gas-phase reaction W(OMe)6 → W(OMe)5 + OMe; a collision-limit estimate on r2SCAN-D4//PBE0-D3(BJ) (remark: not checked against measurements); upper-limit estimate of log10(k∞ / s⁻¹) at T = 200 °C: -16.7; upper-limit estimate of log10(k∞ / s⁻¹) at T = 300 °C: -10.3; upper-limit estimate of log10(k∞ / s⁻¹) at T = 400 °C: -5.8
the gas-phase reaction BH2(SiMe3) → BH2 + SiMe3; a collision-limit estimate on ωB97M(2)//PBE0-D3(BJ) (remark: not checked against measurements); upper-limit estimate of log10(k∞ / s⁻¹) at T = 200 °C: -22.4; upper-limit estimate of log10(k∞ / s⁻¹) at T = 300 °C: -15.4; upper-limit estimate of log10(k∞ / s⁻¹) at T = 400 °C: -10.5
gas-phase reaction Se(hmds)2 → Se(hmds) + hmds, hmds: bis(trimethylsilyl)amido; a collision-limit estimate on ωB97M-V//PBE0-D3(BJ) (remark: not checked against measurements); upper-limit estimate of log10(k∞ / s⁻¹) at T = 200 °C: -3.3; upper-limit estimate of log10(k∞ / s⁻¹) at T = 300 °C: 1.2; upper-limit estimate of log10(k∞ / s⁻¹) at T = 400 °C: 4.4
the gas-phase reaction TiF4(NH3) → TiF4 + NH3; a collision-limit estimate on r2SCAN-D4//PBE0-D3(BJ) (remark: not checked against measurements); upper-limit estimate of log10(k∞ / s⁻¹) at T = 200 °C: 8.5; upper-limit estimate of log10(k∞ / s⁻¹) at T = 300 °C: 10.0; upper-limit estimate of log10(k∞ / s⁻¹) at T = 400 °C: 10.9